| Crystal | Symmetry | System | Functional | Remark | Ionization energy [eV] |
|---|---|---|---|---|---|
| OsIrAlSi3 | Aea2 | (100) surface | r²SCAN | - | 4.25 |
| Li2Si2O5 (lithium disilicate) | Aem2, #39 | (100) surface plane | r²SCAN | - | 7.12 |
| LaPdBi | F-43m | (100) surface | r²SCAN | - | 3.58 |
| PbNiMn2O6 | R-3 | (0001) surface | r²SCAN | - | 4.39 |
| Ga2Al3P3Se3 | Pmc21 | (010) surface | r²SCAN | - | 5.95 |
| AsAuSi | R3m, #160 | (11-20) surface plane | r²SCAN | - | 5.44 |
| h-yttrium indium oxide | - | (11-20) surface plane | r²SCAN | - | 5.95 |
| LuNdO6Sc2 | P21/m, #11 | (121) surface plane | r²SCAN | 4f levels left out | 6.27 |
| Bi2MnO6Ti | Pc, #7 | (010) surface plane | r2SCAN+U | - | 5.27 |
| AcN | R3m | (11-20) surface | r2SCAN+rVV10 | - | 2.41 |
| MgIn4ON4 | Cmc21 | (100) surface | r2SCAN+rVV10 | - | 4.80 |
| Nb3O8Rb | P21/m, #11 | (100) surface plane | r²SCAN | - | 6.97 |
| BaF5Pd | C2/c, #15 | (100) surface plane | r²SCAN | - | 7.49 |
| CsO6SbTi2 | P-1, #2 | (001) surface plane | r²SCAN | - | 4.42 |
| Ac2O3 (actinium oxide) | C2/m, #12 | (201) surface plane | PBEsol | - | 4.41 |
| GeISbSn4 | F222, #22 | (011) surface plane | r²SCAN | - | 5.43 |